r2SCAN gives monoclinic Br1 Cl1 I1 La1 [Pm, no. 6] (superlattice with a 1 + 1 repeat) a hole effective mass (harmonic mean over directions) of 1.207 m0.
r2SCAN gives monoclinic As2 La1 O2 Y1 Zn2 [P2₁/m, no. 11] (superlattice with a 2 + 2 repeat) (remark: doubtful) a hole effective mass (harmonic mean over directions) of 0.358 m0.
r2SCAN gives tetragonal Mg1 P2 Pb1 [I4̄2d, no. 122] a hole effective mass (harmonic mean over directions) of 0.213 m0.
r2SCAN+rVV10 predicts that triclinic Ca1 Mo2 O8 Sr1 [P1̄, no. 2] (superlattice with a 2 + 2 repeat) has a hole effective mass (harmonic mean over directions) of 2.371 m0.